Simulation summary

## AsGaInSb in P3m1, (11-20) face, t_film = 4.3 Å
DFT (PBEsol) results
average nearest-neighbor distance: 2.511 Å
distance between the top and bottom atomic planes of the slab: 3.161 Å
minimum atomic pair distance r_min: 2.406 Å

## Se3TeW2 in C2/m, isolated sheet, 1L
r2SCAN+D3(BJ) results
average nearest-neighbor distance: 2.562 Å
z_max − z_min of the atomic positions: 3.544 Å
a: 3.361 Å
unit-cell edge length b: 5.810 Å

## Janus SnSSe in P3m1, sheet, 3 layers
r2SCAN+D3(BJ) results
average nearest-neighbor distance: 2.627 Å
z_max − z_min of the atomic positions: 15.25 Å
average spacing between neighboring layers: 6.104 Å

## MgO in Fm-3m, (001) face, t_film = 17.0 Å
DFT (PBE) results
average nearest-neighbor distance: 2.122 Å
distance between the top and bottom atomic planes of the slab: 14.95 Å
minimum atomic pair distance r_min: 2.107 Å

## Ag2BrI in P4/nmm, (100) face, t_film = 4.3 Å
DFT (PBE) results
average nearest-neighbor distance: 2.716 Å
distance between the top and bottom atomic planes of the slab: 4.583 Å
minimum atomic pair distance r_min: 2.613 Å

## wurtzite BrLi, (10-10) face, t_film = 10.7 Å
DFT (PBEsol) results
average nearest-neighbor distance: 2.469 Å
distance between the top and bottom atomic planes of the slab: 8.628 Å
minimum atomic pair distance r_min: 2.407 Å

## CoNi in R-3m, (10-10) surface, 4.2 Å film
DFT (PBEsol) results
average nearest-neighbor distance: 2.345 Å
distance between the top and bottom atomic planes of the slab: 3.205 Å
minimum atomic pair distance r_min: 2.325 Å

## MgS2 in R-3m, (11-20) face, t_film = 7.9 Å
DFT (PBEsol) results
average nearest-neighbor distance: 2.235 Å
distance between the top and bottom atomic planes of the slab: 6.125 Å
minimum atomic pair distance r_min: 2.090 Å

## Ga5As4Sb in Imm2, (100) surface, 6.1 Å film
DFT (PBEsol) results
average nearest-neighbor distance: 2.477 Å
distance between the top and bottom atomic planes of the slab: 4.841 Å
minimum atomic pair distance r_min: 2.444 Å

## Co2NiGe in Fm-3m, (110) surface, 5.9 Å film
DFT (PBEsol) results
average nearest-neighbor distance: 2.386 Å
distance between the top and bottom atomic planes of the slab: 4.163 Å
minimum atomic pair distance r_min: 2.349 Å

## LiNbO3-type ZnGeO3 in R3c, (11-20) surface, 10.1 Å film
DFT (PBEsol) results
average nearest-neighbor distance: 1.850 Å
distance between the top and bottom atomic planes of the slab: 9.736 Å
minimum atomic pair distance r_min: 1.725 Å

## F3Lu in P-3m1, (11-20) face, t_film = 3.9 Å
DFT (PBE) results
average nearest-neighbor distance: 2.130 Å
distance between the top and bottom atomic planes of the slab: 2.637 Å
minimum atomic pair distance r_min: 2.126 Å